DFT results

Q: What does rev-vdW-DF2//r2SCAN+rVV10 give for the reaction 1/2 F2(g) → F(surface) on initially bare Al(111), after adsorbing 3.6 F per nm² (0.83 nm² cell) (remark: r2SCAN+rVV10 missed its lab check; a rebuilt layer, which a real surface needn't reach)?
A: The coverage-averaged reaction energy, 0 → this coverage is -4.24 eV and the incremental reaction energy, averaged from 1.2 per nm² up to this coverage is -4.31 eV.

Task: estimate the RPBE on r2SCAN geometries result for a gold substitutional on nickel (AuNi) in nickel monoaluminide (Pm-3m) (rich conditions defined by equilibrium with the elemental solids or by vacancy formation energies falling to zero, other intermetallic or compound phases disregarded) (remark: not checked against measurements).
Answer: defect formation energy of dissolved Au, Ni-rich chemical potentials, bulk Au reference 1.04 eV and defect formation energy of dissolved Au, Al-rich chemical potentials, bulk Au reference 0.00 eV

Task: estimate the r2SCAN ΔSCF on r2SCAN+rVV10 geometries result for an O atom (in ClMoO2; bonded to Mo; one of 2 alike) of the adsorbed product of the step Si-H* + MoO2Cl2 → Si-MoO2Cl* + HCl on hydrogen-passivated Si(110) surface with one H per outermost Si atom (areal coverage of 0.80 per square nanometer) (remark: its lab check passed, but had no case like this; the product may have lower forms; less sure, as electrons probably drifted into a level that the hole pulls down).
Answer: O 1s XPS binding energy referred to the vacuum level of the surface before adsorption and calibrated to a single measured peak 535.35 eV

Q: What does one-shot HSE06 on r2SCAN+rVV10 orbitals and geometries give for a free-standing (-111) film of 6 cation layers cut from monoclinic (P21/c) Hf0.5Zr0.5O2 (Hf and Zr in alternate planes, bare, doped with 1 Ge for Hf per 44 Å² cell, dopants in the second cation layer) (remark: not checked against measurements; the k-mesh can miss a band edge)?
A: The IP (surface near the dopants) is 7.49 eV, the ionisation energy of the far face is 7.59 eV, the dopant-side electron affinity is 2.39 eV, the electron affinity (EA) at the face farther from the dopants is 2.48 eV and the calculated VBM–CBM gap (counting any surface states) is 5.10 eV.

Task: estimate the r2SCAN+rVV10//rev-vdW-DF2 result for the reaction Ir(EtCp)* → Ir(cyclo[C(CHCH3)CHCHCHCH])* + H* on Si-terminated IrSi(011) (axes b < a < c) (remark: this method puts whole depositions too far uphill).
Answer: reaction energy at infinite separation of the adsorbed species -0.31 eV

Task: estimate the HSE06 hybrid DFT result for a manganese substitutional on aluminum (MnAl) in 2H-aluminum nitride.
Answer: r_min(Mn–N), charge state q = +2 1.79 Å, off-center displacement of Mn (charge state +2) 0.02 Å, r_min(Mn–N), charge state q = +1 1.87 Å, off-center displacement of Mn (charge state +1) 0.04 Å, r_min(Mn–N), charge state q = 0 1.91 Å and off-center displacement of Mn (charge state 0) 0.02 Å

Task: estimate the r2SCAN+rVV10 result for the reaction SbH3(g) → SbH2* + H* (dissociative adsorption; SbH2 goes to the Ge atom and H to the Si atom) at the two atoms of one dimer (bare Si and bare Ge) on H-terminated Si(001)-(2×1) except at the reaction site (cell cross-section 2.36 nm² parallel to the surface) (remark: not checked against measurements).
Answer: reactant adsorption energy (negative if bound) -0.84 eV and overall reaction energy, from the separated reactants to the product -2.55 eV

Q: What does ωB97M-V//ωB97X-D3(BJ) give for the gas-phase dissociation PH2(iPr)⁺ → PH2⁺ + iPr (remark: not checked against measurements)?
A: The dissociation energy (T = 0 K) is 3.83 eV.

Q: What does DD-PBE0 give for O_i defect in amorphous In-Ga-Zn oxide, cation ratio In:Ga:Zn = 1:4:1 (at a site where it rests at charge 0 as a peroxide ion, with O bonded to Zn at 1.96 Å, Ga at 2.08 Å, and O bonded to Ga at 1.88 Å, Zn at 2.08 Å, Fermi level at the conduction band minimum, against ½O2) (remark: a learned potential made the glass; not checked against measurements, and a related check on crystals missed; a single hole may be bound too weakly; one site in one model)?
A: The E^f (q = -1) is -0.29 eV.

Q: What does GGA-PBEsol give for a vacant cobalt site (VCo) in cobalt monosilicide (P213) (remark: the same calculation in r2SCAN missed its lab check on diffusion in compounds)?
A: The migration energy ΔEm is 3.36 eV and the Ea of diffusion including the defect formation energy, stoichiometric compound at 300 °C is 4.71 eV.

Q: What does r2SCAN meta-GGA give for an In atom (bonded to 5 O; 2.68 Å from the defect) at interstitial H (charge -1; as a hydroxyl; nearest metals Zn at 2.6 Å, In at 2.7 Å, In at 2.7 Å, In at 2.8 Å and Zn at 3.0 Å) in amorphous multicomponent oxide with In, Ga and Zn cations in a mole ratio of 2:1:2 (remark: such values missed their lab check, which had only other elements; a learned potential made the glass; metals trap two of the electrons, and in HSE06 such forms are almost never as stable as charge +1; includes a lasting rearrangement of the glass)?
A: The indium-115 quadrupolar coupling C_Q is -194 MHz and the EFG tensor asymmetry is 0.39.

Q: What does r2SCAN meta-GGA give for an O atom (bonded to 3 In; to 3 In and 1 Ga without the defect; 2.80 Å from the defect) at an O vacancy (charge 0; the missing O was bonded to 1 In and 2 Ga; nearest metals Ga at 1.4 Å, In at 1.9 Å, Ga at 2.0 Å, In at 3.5 Å and In at 3.6 Å) in amorphous multicomponent oxide with In, Ga and Zn cations in a mole ratio of 4:1:1 (remark: such values missed their lab check; a learned potential made the glass)?
A: The nuclear quadrupole coupling constant C_Q of ¹⁷O is 3.13 MHz and the EFG tensor asymmetry is 0.68.

Q: What does ωB97M-V/SMD//B3LYP-D4 give for the first intermediate in the aqueous cleavage of the Si-O bond of Si(OH)3-OSi(OH)3 (a cluster model of SiO2) by HF2⁻ (3 further explicit waters, etchant at 1 mol/L, associative path; at this point: adduct)?
A: The Wiberg bond order between the central Si and the leaving O is 0.56, the partial charge on the central Si from IAO population analysis is 1.91 e, the net atomic charge of the leaving O from IAO population analysis is -1.04 e and the new-bond Si–F Wiberg index is 0.47.

Task: estimate the r2SCAN meta-GGA result for AgMo6Te6 (C2/m) (crystal structure from r²SCAN, cell edges b, c, a in order of increasing length) (remark: without dispersion, so weakly bound layers or chains may lie too far apart).
Answer: average Fermi velocity 2.40 ×10⁵ m/s

Task: estimate the HSE06 hybrid DFT result for the aluminum interstitial (Al_i) in quartz (silica) (P3221) (minimum-energy geometry along the jump path) (remark: a rival form or path lies close; not checked against measurements).
Answer: lowest eigenvalue of the elastic dipole tensor in charge state +3, with the Fermi level at the VBM (positive for lattice expansion) -3.4 eV, elastic dipole tensor, middle principal component, q = +3, EF at VBM, positive if the defect expands the lattice -0.9 eV and P_max(q = +3, EF = E_VBM), largest eigenvalue of the elastic dipole tensor (positive = expansion) -0.1 eV

Task: estimate the PBE0-D3(BJ)/SMD//B3LYP-D4 result for the wet-etch reaction in which aqueous HF2⁻ cleaves the P-O bond of PO(OH)2-OPO(OH)2 (a molecular model of phosphosilicate glass) (extra explicit waters: 3, etchant: 1 M, mechanism: associative) (remark: this method missed its lab check; the change with temperature is unreliable).
Answer: log10(k_Eyring/s⁻¹) per bond at 80 °C with 1 mol/L etchant -1.1

Q: What does HSE06 on r2SCAN geometries give for a Ga atom (neighbours O at 1.83, 1.84 and 1.89 Å; nearest metal Ga at 3.02 Å; 1.77 Å from the defect) with the most spin in its sphere at an O vacancy (charge +1; the missing O was bonded to 3 Ga; nearest metals Ga at 1.8 Å, Ga at 2.5 Å, Ga at 2.7 Å, In at 3.0 Å and Ga at 3.3 Å) in amorphous oxide of In and Ga in the atomic ratio 1:1 (remark: not checked against measurements; a learned potential made the glass; it may ionize in a larger cell; this method's Ga and In couplings were 30 to 70% too small in two measured radicals; the isotropic part lacks core polarization; this form is never the stable one in HSE06)?
A: The a_iso for ⁶⁹Ga is 2289 MHz, the principal hyperfine parameter Aii(⁶⁹Ga), smallest by absolute value is 2223 MHz, the ⁶⁹Ga hyperfine principal value (intermediate in magnitude) is 2224 MHz and the largest-magnitude principal value of the ⁶⁹Ga hyperfine tensor is 2421 MHz.

Q: What does ωB97M-V/SMD//B3LYP-D4 give for the first intermediate in the aqueous cleavage of the Si-N bond of Si(NH2)(OH)2-N(SiH3)2 (a cluster model of silicon nitride) by water (3 further explicit waters, in pure water, associative path; at this point: adduct)?
A: The Wiberg bond order between the central Si and the leaving N is 0.64, the partial charge on the central Si from IAO population analysis is 1.81 e and the net atomic charge of the leaving N from IAO population analysis is -1.34 e.

Q: What does r2SCAN+rVV10//rev-vdW-DF2 give for Mo(PF3) adsorbed on Si-terminated hexagonal MoSi2(10-11) (remark: the same calculation in rev-vdW-DF2 missed its lab check)?
A: The formation energy taking Mo(s), HF(g), PH3(g) and H2(g) as the reference states is -1.90 eV.

Task: estimate the TASK result for a Ga vacancy with added 3 H near the interface of amorphous Al2O3 on amorphous InGaZnO4 (d_int = 0.4 Å (in a-InGaZnO4, from interface #1)) (remark: one site in one model; a metastable level in HSE06; includes a wider rearrangement of the stack; the same calculation in HSE06 missed its lab check).
Answer: thermodynamic transition level ε(+4/+3) relative to the valence band maximum of amorphous InGaZnO4 1.60 eV and thermodynamic transition level ε(+3/+2) relative to the valence band maximum of amorphous InGaZnO4 0.20 eV

Task: estimate the HSE06-D3//r2SCAN+rVV10 result for WCl5 on hydroxylated α-Al2O3(0001) with 15.3 bridging OH per nm² (0.73 intact molecules per nm²) (remark: not checked against measurements; at best metastable, as a reacted form is lower in r2SCAN+rVV10; a bond of the surface opens).
Answer: Ead (negative values indicate attraction to the surface) -1.55 eV

Q: What does r2SCAN meta-GGA give for a Si vacancy near the interface of SiO2 on the polar faces of 4H-SiC (3.2 Å into the 4H-SiC from interface 1, the Si face, (0001), of 4H-SiC against SiO2) (remark: one site in one model; the same calculation in HSE06 missed its lab check)?
A: The defect level (-1/-2) above EV of 4H-SiC is 1.72 eV and the defect level (-2/-3) above EV of 4H-SiC is 2.39 eV.

Task: estimate the detailed balance with unit sticking on r2SCAN+rVV10//rev-vdW-DF2 result for CH3OH adsorbed on Ru(10-15) (remark: the same calculation in rev-vdW-DF2 missed its lab check on binding energies).
Answer: desorption rate constant at 200 °C, log10(k/s⁻¹) 4.0, desorption rate constant at 300 °C, log10(k/s⁻¹) 6.1 and desorption rate constant at 400 °C, log10(k/s⁻¹) 7.5

Q: What does RPBE//rev-vdW-DF2 give for tungsten dichloride dioxide (Pmc21) (remark: not checked against measurements; has imaginary modes)?
A: The harmonic free energy of formation at 200 °C from solid W and O2 gas at 1 bar and Cl2 gas at 1 bar is -1.206 eV atom⁻¹, the harmonic free energy of formation at 300 °C from solid W and O2 gas at 1 bar and Cl2 gas at 1 bar is -1.141 eV atom⁻¹ and the harmonic free energy of formation at 400 °C from solid W and O2 gas at 1 bar and Cl2 gas at 1 bar is -1.076 eV atom⁻¹.

Q: What does r2SCAN meta-GGA give for an additional aluminum atom in the amorphous ZnSnO3 matrix (charge: +3, configurational average over supercells) (remark: a learned potential made the glass)?
A: The Al Bader charge, transition-state configuration of migration is 2.57 e, the total magnetization at the diffusion saddle point is 0 μB, the nearest-neighbor distance of Al at the transition state of migration is 1.79 Å and the transition-state strain energy of the glass matrix for migration is 6.46 eV.

Q: What does r2SCAN + Boltzmann transport with electron-phonon scattering give for CsCl-type LiHg (Pm-3m) (remark: this method missed its lab check)?
A: The intrinsic (phonon-limited) resistivity ρ at 295 K is 10.2 micro-ohm cm and the phonon-limited electron mean free path at 295 K, calculated as ρλ divided by the phonon-limited resistivity is 8.93 nm.

Q: What does r2SCAN+rVV10 give for the etch step *Sr + *OH + HF(g) + NH3(g) → *Sr-F + H2O(g) + NH3(g) (HF turning OH into H2O, with NH3 as the proton's relay, with its F going to Sr) on hydroxylated tetragonal SrTiO3(001), SrO-ended, with 3.3 OH that bridge two Sr and 3.3 lattice OH per nm² (simulation cell with a 1.21 nm² cross-section parallel to the surface) (remark: the surface is metastable, as it has a lower form)?
A: The new Sr–F bond length in the product is 2.46 Å.

Q: What does r2SCAN meta-GGA give for boron- and yttrium-codoped wurtzite AlN, with 8.33% and 8.33% of cation sites occupied, respectively (zero stress, single Al40B4Y4N48 SQS, monodomain state) (remark: not checked against measurements)?
A: The stiffness matrix element C11 is 334 GPa, the stiffness matrix element C12 is 128 GPa, the stiffness matrix element C13 is 118 GPa, the stiffness matrix element C33 is 326 GPa and the stiffness matrix element C44 is 103 GPa.

Task: estimate the PBEsol on r2SCAN geometries result for glide on (111) with slip vector 1/2[1-10] in gallium antimonide (F-43m) (on the shuffle plane, electron density ne = 10×10²⁰ /cm³ (free carriers)) (remark: not checked against measurements).
Answer: γus (normal and lateral relaxation) 545 mJ/m²

Q: What does PW6B95-D3(BJ)//ωB97X-D3(BJ) give for the metathesis reaction NbBr5 + AlI3 → NbBr4I + AlBrI2 in the gas phase (remark: not checked against measurements)?
A: The H(products) − H(reactants) at 298 K is -3.6 kJ mol⁻¹.

Q: What does RPBE//rev-vdW-DF2 give for the reaction IrCp(CO)2* → IrCp(CO)* + CO* on Ir(211) (remark: a pose with a barely broken bond is lower; it probably has a faster way to split)?
A: The energy barrier for the surface reaction from the adsorbed initial state is 0.02 eV.

Q: What does ωB97M(2)//PBE0-D3(BJ) give for the gas-phase reaction Ir(MeCp)(chd) → Ir(chd) + MeCp (chd: 1,3-cyclohexadiene) (remark: not checked against measurements)?
A: The bond dissociation energy at 298 K (as an enthalpy) is 556.4 kJ mol⁻¹.